DFT results

* double perovskite Cl$_{6}$Cs$_{2}$NaSb, neutral Cs-site vacancy, 30-atom simulation cell, with respect to the elemental phases: DFT (LDA) (remark: doubtful: it includes the strain energy of another functional's geometry) ΔE$_{f}$ 5.10 eV
* AsAuEu (11$\bar{2}$0) surface (space group P6$_{3}$/mmc, hexagonal), film thickness 4.4 Å: DFT (PBEsol) net magnetization 2.32 μ_B/atom
* MnO$_{6}$WZn$_{2}$ (space group R3, rhombohedral), Mn-site Bi, 1 in every 4 substituted: vdW-DF (remark: not the ground state) cell spin magnetic moment 14.04 μB, largest local magnetic moment (spin contribution) 4.425 μB
* La2Rh2In (space group P4/mbm), (100) surface, 3.8 Å film: MS-B86bl (remark: doubtful) WF 2.13 eV
* Se$_{7}$TaTeZr$_{3}$ (space group Cm, monoclinic), neutral Zr interstitial, 36-site supercell: rev-vdW-DF2 DOS near E$_{F}$ (about ±0.4 eV) 0.353 states/eV per atom
* Co$_{2}$Y$_{2}$Zr (space group Immm, orthorhombic): PET-OMat-S (machine-learned potential) incompressibility 86 GPa
* O$_{32}$PdSi$_{15}$ (space group P1, triclinic): DFT (PBEsol) theoretical width of the largest electronic gap close to E$_{F}$ 2.202 eV, theoretical E$_{gap}$ (HOMO-LUMO) 0.433 eV
* Cs$_{4}$Pd$_{2}$SeTe$_{3}$ (space group Pm, monoclinic): r2SCAN+D3(BJ) (remark: doubtful) direction-averaged hole mass m$_{h}$ (harmonic mean) 2.267 mₑ
* Pt$_{4}$S$_{3}$Se$_{5}$, sheet: LAK (remark: doubtful) electron affinity χ 4.10 eV
* Al$_{4}$LaNb$_{2}$ (space group I4/mmm, tetragonal): PET-MAD-S 1.6 (machine-learned potential) lowest zone-centre optic mode frequency (negative when imaginary) 114.0 1/cm
* BaPdAs (space group P-6m2): DFT (r2SCAN) DOS near E$_{F}$ (about ±0.2 eV) 0.568 states/eV per atom, mean Fermi velocity ⟨v$_{F}$⟩ 4.856 10⁵ m/s
* Sc4GeC2Bi (space group P-6m2), B substituting for C, 1 in 8: DFT (PBEsol) (remark: doubtful: the cells may differ in a second way, such as a distortion that only some of them made, so their differences needn't come from the stated change) DOS near E$_{F}$ (about ±0.4 eV) 0.378 states/eV per atom
* As$_{8}$CrReRh$_{6}$ (space group Cm, monoclinic): hybrid DFT (HSE06) theoretical band gap 0.00 eV
* Au$_{2}$TiZn$_{2}$ (0 0 1) surface (space group Cmcm, orthorhombic), film thickness 4.3 Å: r2SCAN+SOC DOS near E$_{F}$ (about ±0.2 eV) 0.581 states/eV per atom
* Mn$_{2}$PuSi$_{2}$ (1 0 0) surface (space group I4/mmm, tetragonal), film thickness 5.7 Å: DFT (LDA) DOS near E$_{F}$ (about ±0.2 eV) 2.347 states/eV per atom, spin polarization near the Fermi level 63.57 %, largest local magnetic moment (spin contribution) 4.868 μB
* F$_{2}$H$_{3}$K$_{5}$ (0 1 0) surface (space group C2/m, monoclinic), film thickness 7.7 Å: hybrid DFT (HSE06) electron affinity χ 0.73 eV
* AgW$_{6}$ (space group C2/m, monoclinic): hybrid DFT (HSE06) (remark: doubtful: it includes the strain energy of another functional's geometry) formation energy per atom 0.40 eV per atom
* Ge$_{2}$Mg$_{4}$PdPt, (11-20) film, thickness ~9 Å, Zn replacing the outermost Mg atoms: DFT (PBEsol) avg. NN distance r$_{NN}$ 2.546 Å, vertical distance between the top and bottom atoms 6.733 Å, substituent–host nearest-neighbor distance in the film 2.608 Å
* Al$_{8}$Ni (space group I4/mmm, tetragonal), Al-site Si (next to 11 Al and 1 Ni), 1 in every 24 substituted: PBEsol+DMFT maximum dynamically screened moment of a d shell in the paramagnetic state 0.031 μB, largest instantaneous d-shell moment m$_{inst}$ 0.987 μB
* NiSi$_{2}$Ti (space group P4/nmm, tetragonal): DFT (r2SCAN) theoretical band gap 0.00 eV
* AuNaO$_{8}$S$_{2}$ (space group P2$_{1}$/c, monoclinic), neutral S-on-Au antisite defect, 48-site supercell: DFT (PBEsol) cell spin magnetic moment 1 μB, largest local magnetic moment (spin contribution) 0.253 μB
* AsNbPTa (space group Pc, monoclinic), Ta-site Zr (site 1 of 2), 1 in every 8 substituted: AM05 (remark: doubtful: it includes the strain energy of another functional's geometry) substitution energy -0.65 eV
* Br$_{6}$SrTh, Br-site I (next to 2 Th) in a sheet, 1 in every 24 substituted: hybrid DFT (HSE06) (remark: doubtful) electron affinity χ 3.54 eV
* Au6Ag5Sn (space group C2/m), (010) surface, 8.7 Å film: DFT (r2SCAN) WF 4.40 eV